{"compound": "Ag2Re4O13", "space_group": "I4/mmm", "method": "r2SCAN", "total magnetic moment per atom [Bohr magnetons per atom]": 0.00}
{"compound": "Cs2HgO2", "space_group": "I4/mmm", "method": "r2SCAN", "total magnetic moment per atom [Bohr magnetons per atom]": 0.00}
{"compound": "LiMg3ScO5", "space_group": "R3m", "method": "r2SCAN", "total magnetic moment per atom [Bohr magnetons per atom]": 0.00}
{"compound": "Bi2GaO6", "space_group": "P42/mnm", "method": "r2SCAN", "total magnetic moment per atom [Bohr magnetons per atom]": 0.00}
{"compound": "RbZrS2", "space_group": "P63/mmc", "method": "r2SCAN", "total magnetic moment per atom [Bohr magnetons per atom]": 0.00}
{"compound": "Rb7Pd6PtF21", "space_group": "R-3", "method": "r2SCAN", "total magnetic moment per atom [Bohr magnetons per atom]": 0.00}
{"compound": "Rb2FeScO4", "space_group": "Pc", "method": "r2SCAN+rVV10", "total magnetic moment per atom [Bohr magnetons per atom]": 0.00}
{"compound": "NaCuMg3Se4", "space_group": "Pmm2", "method": "r2SCAN", "total magnetic moment per atom [Bohr magnetons per atom]": 0.00}
{"compound": "Mn2RuBe3", "space_group": "P-3m1", "method": "r2SCAN", "total magnetic moment per atom [Bohr magnetons per atom]": 0.00}
{"compound": "CaAg2Zn2", "space_group": "I4/mmm", "method": "r2SCAN", "total magnetic moment per atom [Bohr magnetons per atom]": 0.00}
{"compound": "CdFeS2", "space_group": "I-42d", "method": "r2SCAN+rVV10", "total magnetic moment per atom [Bohr magnetons per atom]": 0.00}
{"compound": "Ho2Cr2C3", "space_group": "C2/m", "method": "PBE", "remark": "4f moments left out", "total magnetic moment per atom [Bohr magnetons per atom]": 0.00}
{"compound": "Mo3S4", "space_group": "P63/m", "method": "r2SCAN", "total magnetic moment per atom [Bohr magnetons per atom]": 0.15}
{"compound": "half-Heusler LiMgBi", "space_group": "F-43m", "method": "HSEsol", "total magnetic moment per atom [Bohr magnetons per atom]": 0.00}
{"compound": "Ni3CoO4", "space_group": "R-3m", "method": "r2SCAN", "total magnetic moment per atom [Bohr magnetons per atom]": 0.12}
{"compound": "ZnMnCr2O6", "space_group": "R3", "method": "PBE", "total magnetic moment per atom [Bohr magnetons per atom]": 0.30}